[DFT (LDA)] one-layer-thick CuInP2S6 sheet with a CuInP2S6-type crystal structure, non-polar counterpart constrained to the polar unit cell, with +4% strain applied biaxially (remark: not checked against measurements): relative energy (polar phase taken as zero) = 326.38 meV per 10-atom cell